First-principles data

| Formula | Symmetry | System | Method | Remark | Highest zone-center phonon [cm-1] |
|---|---|---|---|---|---|
| Sr-Pt-Cu compound SrPt2Cu3 | P6/mmm | in the unit cell of SrPt2Au3 | SevenNet-l3i5 (machine-learned potential) | without LO-TO splitting | 137 |